Formula & Space group & Case & Theory & ΔE$_f$ [eV per atom] \\
\hline
iron tetrapolyvanadate & No. 123 & - & r2SCAN+U & -2.1 \\
K$_2$Ag(CN)$_2$ & No. 139 & - & r²SCAN & -0.1 \\
LaRe4P12 & Im-3 & - & r²SCAN & -0.4 \\
SrNbO2N & Ima2 & no spin & r2SCANh & -2.6 \\
CsCdScSe$_2$S & No. 63 & - & r2SCAN+rVV10 & -1.5 \\
LiMnCl4 & P21212 & - & r2SCAN+U & -1.5 \\
Sr2Fe3O4Cl2 & I4/mmm & - & r2SCAN+U & -2.1 \\
Li$_2$CrMoO$_4$ & No. 26 & - & r²SCAN & -2.1 \\
KInSe$_2$ & No. 140 & - & GGA-PBE & -0.9 \\
phosphane & No. 160 & - & r2SCAN+D4 & 0.0 \\
LiB2H7 & Fdd2 & - & GGA-PBE & -0.2 \\
LiNbN$_2$ & No. 11 & - & r2SCAN+rVV10 & -1.2 \\